HfPdP (space group P-62m)
functional: DFT (r2SCAN)
minimum palladium–phosphorus bond distance d_min: 2.41 Å
minimum hafnium–phosphorus bond distance d_min: 2.60 Å

CrHgF5 (space group C2/c)
functional: r2SCAN+U
minimum chromium–fluorine bond distance d_min: 1.89 Å
minimum mercury–fluorine bond distance d_min: 2.17 Å

VNi12In3 (space group P4/mmm)
functional: DFT (r2SCAN)
nearest-neighbour spacing d(Ni–Ni): 2.45 Å
minimum vanadium–nickel bond distance d_min: 2.45 Å
minimum nickel–indium bond distance d_min: 2.58 Å

FeTa6As2 (space group P-62m)
functional: DFT (r2SCAN)
minimum tantalum–iron bond distance d_min: 2.45 Å
minimum tantalum–arsenic bond distance d_min: 2.70 Å

CdHgAgCl5 (space group C2/c)
functional: r2SCAN+rVV10
minimum mercury–chlorine bond distance d_min: 2.40 Å
minimum silver–chlorine bond distance d_min: 2.46 Å
minimum cadmium–chlorine bond distance d_min: 2.53 Å

CrLiK2H6 (space group P-3m1)
functional: DFT (r2SCAN)
minimum chromium–hydrogen bond distance d_min: 1.74 Å
minimum lithium–hydrogen bond distance d_min: 1.97 Å
minimum potassium–hydrogen bond distance d_min: 2.87 Å

Rh5La2Sb2 (space group P4/mmm)
functional: DFT (r2SCAN)
minimum rhodium–antimony bond distance d_min: 2.51 Å
minimum lanthanum–rhodium bond distance d_min: 2.97 Å
nearest-neighbour spacing d(Rh–Rh): 2.97 Å

Yb2S3 (diytterbium trisulfide) (space group Ia-3)
functional: r2SCAN+rVV10
minimum ytterbium–sulfur bond distance d_min: 2.67 Å

Rb2TiBr4F2 (space group I4/mmm)
functional: r2SCAN+rVV10
minimum titanium–fluorine bond distance d_min: 1.82 Å
minimum titanium–bromine bond distance d_min: 2.55 Å
minimum rubidium–bromine bond distance d_min: 3.50 Å

Fe4Li21O16 (space group C2)
functional: r2SCAN+U
minimum lithium–oxygen bond distance d_min: 1.83 Å
minimum iron–oxygen bond distance d_min: 1.89 Å

Ga2InAg (space group C2/m)
functional: DFT (r2SCAN)
minimum silver–gallium bond distance d_min: 2.69 Å
minimum indium–gallium bond distance d_min: 2.80 Å

Cs2GeF4 (space group P21/m)
functional: DFT (r2SCAN)
minimum germanium–fluorine bond distance d_min: 1.82 Å
minimum cesium–fluorine bond distance d_min: 2.82 Å